{"compound": "m-HfO₂", "system": "Sn_Hf–Lu_Hf complex, charge +1, spin 1, about C1 symmetry, nucleus: Hf with 7 O at 2.01 to 2.34 Å, 3.77 Å from the atom with the most spin", "method": "HSE06", "remark": "the isotropic part lacks core polarization", "A_iso(¹⁷⁷Hf) [MHz]": -13.0, "¹⁷⁷Hf anisotropic hyperfine parameter b (A∥ = a + 2b) [MHz]": 0.55}
{"compound": "ordered Hf₀.₅Zr₀.₅O₂", "space_group": "Pc", "system": "Ti_Hf–Ga_Hf complex, polar orthorhombic phase, Hf and Zr in alternate (001) planes, charge 0, spin 1/2, about C1 symmetry, nucleus: Hf with 7 O at 2.10 to 2.28 Å, 3.5 Å from the atom with the most spin", "method": "PBEsol on HSE06 geometries", "remark": "hardly checked against measurements for such a metal; a lower, rearranged state exists; the isotropic part lacks core polarization", "A_iso(¹⁷⁷Hf) [MHz]": -13.2, "¹⁷⁷Hf anisotropic hyperfine parameter b (A∥ = a + 2b) [MHz]": 0.29}